DFT results

crystal & symmetry & case & theory & remark & isotropic ³¹P hyperfine coupling constant [MHz] & b(³¹P) (A∥ = a + 2b) [MHz] \\
\hline
zinc-blende GaP & F-43m & N on P's site next to interstitial H, charge 0, spin 1/2, about C3v symmetry, nucleus: P with 4 Ga at 2.36 Å, 4.32 Å from the atom with the most spin, mean of 3 alike & PBEsol on HSE06 geometries & the isotropic part lacks core polarization; in a test radical the isotropic part was over 25% off the all-electron value & -2.47 & 0.41 \\
zinc-blende InP & F-43m & N on P's site next to P on In's site, charge +1, spin 1/2, about C3v symmetry, nucleus: P with 3 P at 2.26 Å, part of the defect, 3.23 Å from the atom with the most spin & DD-PBE0 on HSE06 geometries & this charge is never the stable one; the isotropic part lacks core polarization & 427 & 21.0 \\